DFT results

| formula | space group | theory | crystal density [g/cm^3] | mean nearest-neighbor separation [Å] | lattice parameter a [Å] | lattice constant b [Å] | c [Å] | β angle of the conventional unit cell [°] |
|---|---|---|---|---|---|---|---|---|
| Na$_{2}$Li$_{2}$TaO$_{4}$ | C2/m | r2SCAN | 4.806 | 2.072 | 11.14 | 3.053 | 7.761 | 127.1 |
| Nb$_{2}$Ti$_{3}$Si$_{4}$ | P2$_{1}$/c | r2SCAN | 5.395 | 2.495 | 6.674 | 6.657 | 6.479 | 109.2 |